Q: What does HISS give for a SrCrMn2F8(010) slab (Cmmm) (thickness t = 11.1 Å) (remark: not the ground state)?
A: The electron affinity is 2.20 eV.

Q: What does r2SCAN give for a CsAgCdTe2(100) slab (I-4m2) (thickness t = 9.1 Å)?
A: The electron affinity is 2.89 eV.

Q: What does MS-B86bl give for the (100) surface of MgHg2Zn2Se5 (I-4m2) (4.2 Å film)?
A: The electron affinity is 3.60 eV.

Q: What does PBEsol give for a Sc2In2GaN5(010) slab (Immm) (thickness t = 4.6 Å)?
A: The electron affinity is 3.40 eV.

Task: estimate the HISS result for a Cs2K2OsO4(010) slab (C2/m) (thickness t = 12.8 Å).
Answer: electron affinity 1.79 eV

Q: What does PBEsol give for a (0001) slab of lanthanum(III) selenide (La2Se3) (R-3c) (thickness t = 9.8 Å)?
A: The electron affinity is 4.51 eV.

Q: What does r2SCAN+rVV10 give for the (010) surface of GaAl4As2Sb3 (Cm) (6.3 Å film)?
A: The electron affinity is 4.88 eV.

Q: What does PBEsol give for a Ti2SnO6(11-20) slab (P-31m) (thickness t = 10.0 Å)?
A: The electron affinity is 5.23 eV.

Task: estimate the HSE06 result for a Cs2LiSb(010) slab (Cmcm) (thickness t = 8.7 Å).
Answer: electron affinity 0.98 eV

Q: What does WC give for a (10-10) film of MgCd3Zn2S6 (about 12 Å thick ({11-20} on the underlying hexagonal axes))?
A: The electron affinity is 4.11 eV.

Task: estimate the HLE17 result for a pyrite-type lead dioxide(001) slab (thickness t = 10.8 Å).
Answer: electron affinity 8.96 eV

Q: What does HISS give for a Fr5HF4(001) slab (I4/m) (thickness t = 12.3 Å)?
A: The electron affinity is 0.55 eV.

Task: estimate the PBEsol result for a Cs2Te3(110) slab (Cmc21) (thickness t = 6.9 Å).
Answer: electron affinity 3.01 eV

Q: What does HSE12 give for the (010) surface of Ag2HgGeSe3Te (Cm) (12.6 Å film)?
A: The electron affinity is 4.71 eV.

Q: What does PBEsol give for a ZnSnAsSb(010) slab (Cc) (thickness t = 4.3 Å)?
A: The electron affinity is 4.26 eV.

Q: What does PBEsol give for an Ag2SnS2Se(100) slab (Cmc21) (thickness t = 6.1 Å)?
A: The electron affinity is 4.35 eV.

Task: estimate the LDA result for a freestanding sheet of rhenium ditelluride (ReTe2) (P-1) (number of layers: 1).
Answer: electron affinity 3.86 eV

Q: What does PBEsol give for a MgCdZn2Se4(010) slab (Cm) (thickness t = 8.2 Å)?
A: The electron affinity is 3.95 eV.

Task: estimate the HSE06 result for the (100) surface of KAgSe (P4/nmm) (17.8 Å film).
Answer: electron affinity 2.76 eV

Q: What does sX-LDA give for a GaAl2N3(10-10) slab (P31m) (thickness t = 9.4 Å)?
A: The electron affinity is 3.19 eV.

Task: estimate the HSE06 result for a (100) slab of niobium oxide arsenate (NbAsO5) (P4/n) (thickness t = 13.2 Å).
Answer: electron affinity 4.88 eV

Q: What does PBEsol give for the (100) surface of RbAgO2 (Cmcm) (4.6 Å film)?
A: The electron affinity is 2.30 eV.

Q: What does r2SCAN give for a RbLiZnO2(100) slab (I-4m2) (thickness t = 7.0 Å)?
A: The electron affinity is 2.15 eV.

Task: estimate the mBEEF result for a freestanding sheet of ZrBrCl (P21/m) (2-layer).
Answer: electron affinity 4.20 eV

Q: What does HISS give for a BaCuAs(110) slab (I41md) (thickness t = 7.8 Å)?
A: The electron affinity is 2.64 eV.

Task: estimate the PBEsol result for a neutral Se vacancy (site 2 of 3) in a sheet of In2Ga2Se3Te (32-atom cell) (remark: doubtful).
Answer: electron affinity 4.48 eV

Task: estimate the MGGAC result for a FeHgO(100) slab (C2/m) (thickness t = 4.3 Å) (remark: doubtful).
Answer: electron affinity 4.62 eV

Task: estimate the HSE06 result for a ScIn2GaN4(010) slab (C2/m) (thickness t = 6.4 Å).
Answer: electron affinity 3.98 eV

Q: What does r2SCAN give for a MgHN(110) slab (Ama2) (thickness t = 8.8 Å)?
A: The electron affinity is 2.15 eV.

Q: What does PBEsol+D3(BJ) give for a Mg3ZnO4(100) slab (P4/nmm) (thickness t = 6.0 Å)?
A: The electron affinity is 3.01 eV.

Task: estimate the rVV10 result for a freestanding sheet of CdZn2Se3 (P21/m) (number of layers: 1).
Answer: electron affinity 4.15 eV

Q: What does rev-vdW-DF2 give for a freestanding sheet of CoSBr (C2/m) (number of layers: 1)?
A: The electron affinity is 5.01 eV.